{"formula": "amorphous mixed oxide of indium, gallium and zinc in the atomic proportions 1:2:1", "case": "O atom (bonded to 2 In and 1 Ga; 2.10 Å from the defect) at interstitial H (charge -1; as a hydroxyl; nearest metals Ga at 2.5 Å, Ga at 2.5 Å, Ga at 2.8 Å, In at 2.8 Å and In at 3.0 Å)", "xc": "r2SCAN meta-GGA", "remark": "not checked against measurements; a learned potential made the glass; it may ionize in a larger cell; metals trap two of the electrons, and in HSE06 such forms are almost never as stable as charge +1; includes a lasting rearrangement of the glass; without the cell's charged background, about 0.2 eV higher per unit of positive charge; with the core hole its sign may differ", "initial-state ΔBE(O 1s) vs. the O mean in the defect-free film [eV]": 0.26, "ΔE_B(O 1s, initial state) with respect to the same site in the defect-free cell [eV]": 0.12}
{"formula": "oxygen vacancy (V_O) in the vicinity of the Al₂O₃/In₀.₅Ga₀.₅As(110) interface", "case": "2.5 Å into the amorphous Al2O3 from interface 2, the lower (110) face of In0.5Ga0.5As against Al2O3, at a site bonded to 3 Al, Fermi level at the VBM of In0.5Ga0.5As, against O2 molecules", "xc": "HSE06 hybrid DFT", "remark": "one site in one model; not converged with the cell's size; not checked against measurements", "ΔH_f (q = +1) [eV]": 5.89, "ΔH_f (q = 0) [eV]": 5.23}
{"formula": "reaction Cu(P(CH3)3)(acac)* + H* → Cu(P(CH3)3)* + Hacac* on Al/Cu-terminated θ-CuAl2(101)", "case": "Hacac: acetylacetone (enol), acac: acetylacetonate", "xc": "r2SCAN+rVV10//rev-vdW-DF2", "remark": "this method puts whole depositions too far uphill", "reaction energy with each species adsorbed separately [eV]": -0.11}
{"formula": "HfSSe-on-SnS₂ bilayer with the HfSSe layer ordered S-Hf-Se upward, in the intermediate stacking midway between AbC AcB and AbC BaC", "case": "stacking sequence read from the bottom up, capital letters denote anions, lattice-matched by strain", "xc": "rev-vdW-DF2", "remark": "not checked against measurements", "ΔV (top vacuum − bottom vacuum) [mV]": 9.2}
{"formula": "cubic silicon carbide", "sg": "No. 216", "case": "N substituting for Si at the C core of a 90° Shockley partial, Burgers vector 1/6⟨112⟩, line along ⟨110⟩, glide plane (111), core structure: glide set, with the double-period reconstruction, one defect per 12.3 Å of line", "xc": "HSE06 on r2SCAN geometries", "remark": "the same calculation in r2SCAN missed its lab check in Si", "E_b to the dislocation (E_b > 0 attractive), E_F − E_VBM = 0.55 eV [eV]": 3.16, "E_b to the dislocation (E_b > 0 attractive), E_F − E_VBM = 2.23 eV [eV]": 3.73}
{"formula": "monoclinic hafnium dioxide", "sg": "No. 14", "case": "Mg_{Hf}–Nb_{Hf}, charge -2, spin 1/2, about C1 symmetry, nucleus: Mg with 6 O at 2.05 to 2.28 Å, part of the defect, 3.78 Å from the atom with the most spin", "xc": "DD-PBE0 on HSE06 geometries", "²⁵Mg NQCC [MHz]": -2.60, "∫(ρ↑ − ρ↓) dV over the atom's Voronoi cell [electrons]": 0.002}
{"formula": "zinc-blende AlAs", "sg": "F-43m", "case": "S migration by the interstitial mechanism, path: the lowest for long-range travel, charge 0", "xc": "DFT (PBEsol)", "remark": "not checked against measurements", "migration energy [eV]": 0.77, "migration volume ΔV_m = ∂E_m/∂P [Å³]": 3.0, "strain derivative of the migration barrier for biaxial strain in the (001) plane (tensile positive), minimum over orientations [meV/%]": -39, "strain derivative of the migration barrier for biaxial strain in the (001) plane (tensile positive), maximum over orientations [meV/%]": 37, "(∂E_m/∂ε)_min over orientations, uniaxial stress along [110], tension positive [meV/%]": -23, "maximum strain derivative of the migration barrier over orientations, uniaxial stress along [110] (tensile strain positive) [meV/%]": 59}
{"formula": "amorphous ternary oxide containing indium and zinc in a mole ratio of 1 to 3", "case": "O atom (bonded to 1 In and 3 Zn; to 1 In and 4 Zn without the defect; 3.80 Å from the defect) at an O vacancy with one H 4.1 Å away (charge -1; as H on metal; the missing O was bonded to 1 In and 3 Zn; the metals nearest to the vacant site are In at 1.4 Å, Zn at 1.8 Å, Zn at 2.1 Å, Zn at 2.7 Å and Zn at 3.3 Å)", "xc": "r2SCAN meta-GGA", "remark": "such values missed their lab check; a learned potential made the glass; it may ionize in a larger cell; metals trap two of the electrons, and in HSE06 such forms are almost never as stable as charge +1", "nuclear quadrupole coupling constant C_Q of ¹⁷O [MHz]": 2.39, "asymmetry parameter η of the electric field gradient tensor": 0.83}
{"formula": "AlH(CH₃)₂ adsorbed on the Al/Ni-terminated (110) surface of NiAl precovered with 1.2 iPr-dad per nm²", "case": "1.64 nm² cell, iPr-dad: 1,4-diisopropyl-1,4-diazabutadiene", "xc": "rev-vdW-DF2", "net Bader charge of the adsorbate [e]": 0.11, "work function shift upon adsorption [eV]": -0.01, "harmonic ν_max of the adsorbate [cm⁻¹]": 2991}
{"formula": "α-cristobalite SiO₂ (101) with silanol number α_OH = 4.9 nm⁻² (single silanols)", "case": "N atom (in C4H12N2P; bonded to 2 C and P; one of 2 alike) of the adsorbed product of the step O-H* + P(NMe2)3 → O-P(NMe2)2* + HNMe2, at a coverage of 0.61/nm²", "xc": "r2SCAN ΔSCF on r2SCAN+rVV10 geometries", "remark": "not checked against measurements; the product may have lower forms", "core-level N 1s binding-energy shift (relative to N bonded to 2 C and P in gaseous P(NMe2)3) [eV]": 0.76, "initial-state part of the N 1s shift (relative to N bonded to 2 C and P in gaseous P(NMe2)3) [eV]": 1.34, "final-state (screening) part of the N 1s shift (relative to N bonded to 2 C and P in gaseous P(NMe2)3) [eV]": -0.58}
{"formula": "cubic copper", "sg": "No. 225", "case": "atomic phosphorus adsorbed on the (111) surface, unreconstructed vicinal (557) surface, close-packed A-type steps (square microfacet), terrace width 12.4 Å, one P per 7.6 Å of step length, P at a mid-terrace fcc hollow site, bound to 3 terrace Cu atoms", "xc": "DFT (PBEsol)", "remark": "converged only to about 0.04 eV", "ΔΦ relative to the clean surface [eV]": 0.16}
{"formula": "cubic tungsten", "sg": "No. 229", "case": "Rh_{W} center", "xc": "RPBE on r2SCAN geometries", "remark": "not checked against measurements", "dissolution energy of Rh, referenced to bulk Rh [eV]": 0.87}
{"formula": "free-standing 2H-phase MoTe₂ monolayer with one Te atom replaced by NH₂", "xc": "HSE06 hybrid DFT", "remark": "a lower bound, as the guest's own compounds aren't counted; not checked against measurements", "neutral-defect formation energy (molybdenum-rich, N from gaseous N₂, H from gaseous H₂) [eV]": 0.20, "neutral-defect formation energy (tellurium-rich, N from gaseous N₂, H from gaseous H₂) [eV]": 0.70}
{"formula": "nitrided SiO2 on the polar faces of 4H-SiC", "case": "Si atom (bonded to 2 O at 1.64 to 1.66 Å, 1 N at 1.80 Å and 1 Si at 2.58 Å; 1.5 Å from the defect's centre; 2.6 Å into the amorphous SiO2 from the interface at the Si face (0001) of 4H-SiC) at an O vacancy (charge 0; 3.9 Å into the amorphous SiO2 from the interface at the Si face (0001) of 4H-SiC) in a stack", "xc": "PBEsol ΔSCF on HSE06 geometries", "remark": "atoms' shifts narrowly missed their lab check; one small model of the interface; the frozen core made Si's shifts 12% too large in test molecules; includes this model's interface dipole", "Si 2p XPS peak shift toward higher binding energy relative to the mean line inside defect-free 4H-SiC [eV]": 1.40, "Si 2p binding energy shift due to initial-state effects, relative to the line averaged over the 4H-SiC interior before the defect is introduced [eV]": 0.94, "Si 2p final-state shift with respect to the mean line in the interior of pristine 4H-SiC [eV]": 0.46}
{"formula": "short-circuited stack of SrO-terminated SrRuO₃(001) bottom electrode, tetragonal P4mm BaTiO₃ (001) film and Pt(001) top electrode", "case": "thickness 17 cation planes, TiO₂ ending, SrRuO₃ (cubic perovskite) and Pt (fcc) strained to fit the film, abrupt monodomain, downward polarization, plane 1 at the top interface", "xc": "r2SCAN+rVV10", "remark": "not checked against measurements", "out-of-plane polar displacement of cations relative to anions in cation layer 13 [Å]": 0.13, "out-of-plane polar displacement of cations relative to anions in cation layer 14 [Å]": 0.12, "out-of-plane polar displacement of cations relative to anions in cation layer 15 [Å]": 0.13, "out-of-plane polar displacement of cations relative to anions in cation layer 16 [Å]": 0.12, "out-of-plane polar displacement of cations relative to anions in cation layer 17 [Å]": 0.10}
{"formula": "amorphous Ga₂O₃", "case": "Ga atom (neighbours O at 1.81, 1.84, 1.84 and 1.88 Å; nearest metal Ga at 3.10 Å; 4.6 Å from the defect) at an O vacancy holding one H (charge 0; as H on metal; the missing O was bonded to 3 Ga; nearest metals Ga at 1.7 Å, Ga at 2.5 Å, Ga at 2.7 Å, Ga at 3.2 Å and Ga at 3.7 Å)", "xc": "LAK on r2SCAN geometries", "remark": "a learned potential made the glass; this form is never the stable one in HSE06", "local s spin magnetization inside the PAW sphere [electrons]": 0.003, "on-site p spin magnetisation within the PAW radius [electrons]": 0.003, "l = 2 spin population in the atom's PAW augmentation sphere [electrons]": 0.001}
{"formula": "gaseous Zn(OAc)2", "case": "name: bis(acetato)zinc", "xc": "binary-encounter-Bethe (BEB) theory on Hartree-Fock orbitals with an ωB97M-V threshold", "remark": "not checked against measurements", "Maxwellian EII rate coefficient at kT_e = 2 eV [m³/s]": 1.5e-16, "Maxwellian EII rate coefficient at kT_e = 3 eV [m³/s]": 1.5e-15, "Maxwellian EII rate coefficient at kT_e = 5 eV [m³/s]": 1.3e-14}
{"formula": "amorphous mixed oxide of indium, gallium and zinc in the atomic proportions 2:3:1", "case": "Ga atom (bonded to 4 O; 3.54 Å from the defect) at an O vacancy holding two H (charge +2; as one H on metal and a hydroxyl; the missing O was bonded to 2 In and 2 Ga; nearest metals Ga at 1.9 Å, Ga at 2.4 Å, In at 2.5 Å, In at 3.0 Å and In at 3.4 Å)", "xc": "LAK on r2SCAN geometries", "remark": "such values missed their lab check; a learned potential made the glass", "⁷¹Ga quadrupole coupling constant (C_Q) [MHz]": -22.0}
{"formula": "interstitial hydrogen near the interface between amorphous Al₂O₃ and monolayer MoS₂", "case": "0.4 Å into the monolayer MoS2 from interface 2, bonded to 1 S at charge +1, bonded to 1 S at charge -1", "xc": "HSE06+D3(BJ)", "remark": "one site in one model; this method missed its lab check", "trap energy above the valence band of 1L MoS₂, +1/0 transition [eV]": 1.61, "(+1/0) CTL below the CBM of monolayer MoS₂ [eV]": 0.51, "ε(+1/0) − E_VBM, a-Al₂O₃ [eV]": 2.74, "(+1/0) charge transition level below the CBM of amorphous Al₂O₃ [eV]": 2.69, "trap energy above the valence band of 1L MoS₂, 0/-1 transition [eV]": 1.80, "(0/-1) CTL below the CBM of monolayer MoS₂ [eV]": 0.32}
{"formula": "amorphous ternary oxide containing indium and zinc in a mole ratio of 1 to 1", "case": "In atom (bonded to 5 O; 3.61 Å from the defect) at interstitial H (charge -1; as H on metal; nearest metals Zn at 1.6 Å, Zn at 1.6 Å, In at 2.9 Å, In at 2.9 Å and In at 3.2 Å)", "xc": "r2SCAN meta-GGA", "remark": "not checked against measurements; a learned potential made the glass; usually not the lowest form at this charge; includes a lasting rearrangement of the glass; without the cell's charged background, about 0.2 eV higher per unit of positive charge; with the core hole its sign may differ", "initial-state ΔBE(In 1s) vs. the In mean in the defect-free film [eV]": 0.36, "ΔE_B(In 1s, initial state) with respect to the same site in the defect-free cell [eV]": -0.08}
{"formula": "reaction Co(acac)3* → Co(CH3C(O)CHC(CH2)O)(acac)2* + H* on Si-terminated CoSi2(111) precovered with 4.0 I per nm²", "case": "1.49 nm² cell, acac: acetylacetonate", "xc": "rev-vdW-DF2", "d_TS(C-H), breaking bond [Å]": 1.65, "rigid-slab imaginary frequency at the first-order saddle point, given as a positive number [cm⁻¹]": 1143, "net QTAIM charge on the adsorbate in the transition state [e]": -0.46, "ΔE_ZPE‡ for the forward reaction [eV]": -0.18}
{"formula": "tetragonal germanium oxide", "case": "As_{Ge} center, net magnetization 1 μB (q = 0), 0 μB (q = -1)", "xc": "HSE06 hybrid DFT", "remark": "one charge is never the lowest (negative U); such barriers missed their lab check, and real ones can be far lower", "classical electron capture barrier at charge 0 from the configuration coordinate diagram [eV]": 0.12, "classical thermal barrier for hole capture from the 1D configuration-coordinate model, starting charge state -1 [eV]": 1.28}
{"formula": "otherwise adsorbate-free Si(001)(2×1)", "case": "band of the bend of GeH bonded to Ge and two Si (4 modes per cell) at the reacting site before the step H* + H* → H2(g) (at the two atoms of one dimer (Ge-H and Ge-H)), cell area 2.4 nm²", "xc": "rev-vdW-DF2", "remark": "not checked against measurements", "per-cell infrared absorption intensity for light polarized normal to the surface [km/mol]": 0.1}
{"formula": "a-La₂Si₂O₇", "case": "one H2O molecule, at one cell's bottleneck, in a ring of 3 La, 1 Si and 4 O atoms, centred 1.66 Å from the nearest atom of the undisturbed glass, closest contact H to O 1.40 Å, at the transition state", "xc": "r2SCAN+rVV10", "remark": "a learned potential made the glass; bonds of the glass change; for the intact gas, which may also react with the glass", "guest harm. vib. freq. (highest, glass fixed) [cm⁻¹]": 2970, "2nd highest harmonic normal-mode frequency of the gas species with the glass network fixed [cm⁻¹]": 2660, "3rd highest harmonic vibrational wavenumber of the guest in the rigid glass [cm⁻¹]": 1530, "4th highest harmonic frequency from the guest-only partial Hessian [cm⁻¹]": 1210, "5th highest harmonic frequency from the guest-only partial Hessian [cm⁻¹]": 1060, "6th highest harmonic frequency from the guest-only partial Hessian [cm⁻¹]": 810}
{"formula": "amorphous In-Ga oxide (In:Ga = 1:1)", "case": "Ga atom (with a share of the trapped electrons; neighbours O at 1.87, 1.89 and 1.89 Å; nearest metal Ga at 2.40 Å; 3.89 Å from the defect) at interstitial H (charge -1; as a hydroxyl; nearest metals Ga at 2.6 Å, In at 2.6 Å, In at 2.6 Å, Ga at 3.1 Å and In at 3.2 Å)", "xc": "HSE06 ΔSCF on r2SCAN geometries", "remark": "not checked against measurements; a learned potential made the glass; it may ionize in a larger cell; metals trap two of the electrons, and in HSE06 such forms are almost never as stable as charge +1; includes a lasting rearrangement of the glass; without the cell's charged background, about 0.2 eV higher per unit of positive charge", "Ga 2p XPS binding energy shift vs. the mean over Ga atoms in the defect-free film [eV]": -1.05}
{"formula": "a free-standing (100) film of 6 cation layers cut from cubic (fluorite, Fm-3m) CeO2", "case": "with 1 × (O replaced by 2 F) on each face per 29 Å² cell", "xc": "r2SCAN+rVV10", "remark": "the same calculation in HSE06 missed its lab check; the k-mesh can miss a band edge", "depth of the bulk valence band maximum below the average of the two surface vacuum levels [eV]": 7.99}
{"formula": "Rh(C2H4)2Cp adsorbed on Rh(211) precovered with 7.3 CO per nm²", "case": "surface cell area 1.78 nm²", "xc": "rev-vdW-DF2", "net Bader charge of the adsorbate [e]": 0.30, "work function shift upon adsorption [eV]": -0.91, "harmonic ν_max of the adsorbate [cm⁻¹]": 3148}
{"formula": "HfF4(100)", "case": "ligand transfer F* + HCOOH → HCOO* + HF, which hands HCOO to a top Hf atom (originally bonded to 6 F), 1.52 nm² cell", "xc": "ωB97M-V//r2SCAN+rVV10", "remark": "not checked against measurements", "ΔE_ads before reaction (negative if bound) [eV]": -1.73, "energy change from the separated reactants to the products as adsorbed, desorption not included [eV]": -1.15, "reaction energy from the separated reactants to the separated products, in the surface's lowest form found [eV]": -0.56}
{"formula": "reaction RhCl₃* → RhCl₂* + Cl* on Si-terminated MnP-type RhSi(011) (axes b < a < c) precovered with 8.2 I per nm²", "case": "surface cell area 1.58 nm²", "xc": "rev-vdW-DF2", "remark": "the saddle has no imaginary mode on a rigid slab", "d_TS(Rh-Cl), breaking bond [Å]": 2.85, "net QTAIM charge on the adsorbate in the transition state [e]": -1.59, "ΔE_ZPE‡ for the forward reaction [eV]": -0.02}
{"formula": "porous OSG (SiCOH) with CH3/Si = 2/3 (Si₂₇C₁₈O₄₅H₅₄ cell)", "case": "reaction Si-O + CH3OH → Si-OCH3 + H-O of one molecule with one Si-O bond, one typical bond, r = 1.62 Å, θ(Si–O–Si) = 139°, nearest neighbors of attacked Si: 3 O and 1 C, of leaving O: 2 Si", "xc": "transition-state theory on r2SCAN+rVV10", "remark": "not checked against measurements; the glass is a bond-switching model; may be several orders of magnitude too high; no tunnelling or back reaction", "log10 of the reaction rate constant k in s⁻¹ at 25 °C, starting from the molecular precursor state beside the bond": -20.1, "log10 of the reaction rate per bond in s⁻¹ at 25 °C, in equilibrium with the gas at 1 bar": -21.2}
{"formula": "initially bare Ru(0001), then modified (added O: 1.3 per nm²)", "case": "recoil ejection of O from the surface, kick along the outward normal to the O atom, which has 3 O-Ru bonds to the surface and is outermost, 0.76 nm² cell at 0 K, one trajectory after a recoil of 6.549 eV", "xc": "r2SCAN molecular dynamics", "height of the O atom above its initial position at 6.28 fs [Å]": 0.54, "height of the O atom above its initial position at 14.01 fs [Å]": 1.06, "height of the O atom above its initial position at 25.23 fs [Å]": 1.58, "height of the O atom above its initial position at 38.55 fs [Å]": 2.02, "height of the O atom above its initial position at 59.55 fs [Å]": 2.54}
{"formula": "pristine RuO₂(110)", "case": "ordered monolayer of the amine C18H39N (R-NH2 → RNH2*, R = octadecyl), molecular coverage 3.4 nm⁻², 2 per periodic cell", "xc": "r2SCAN+rVV10 on rev-vdW-DF2 geometries", "remark": "not checked against measurements; r2SCAN+rVV10's magnetism here may be an artefact; without spin, though the layer may be magnetic", "grafting energy per molecule from the vapour onto the ungrafted surface (favourable when negative) [eV]": -3.51}